DFT results

Crystal; Case; Theory; Remark; Lower bound on the orders of magnitude by which uptake is faster on W(110) than on SiO2 at 350 °C; Upper limit of the log10 uptake-rate ratio W(110)/SiO2 at 350 °C
clean W(110) surface versus an a-SiO2 surface with 4.1 OH groups per nm²; "initial uptake of bis(cyclopentadienyl)dimethylhafnium after the inhibitor 3-hexyne (100 Pa; a layer with a one-molecule gap in each cell wherever it stays), precursor gas at 10 Pa"; transition-state theory on rev-vdW-DF2//r2SCAN+rVV10 (no better than guessing on published processes); "this method missed its lab check on sticking probabilities; first steps on ideal surfaces, not a film's selectivity; one patch of a glass that a learned potential made; the limits are for a further step that takes 1 s or no time; the slab has a lower form; this approach missed its lab check on selectivity; uptake on W(110) is rough"; -25.6; -23.5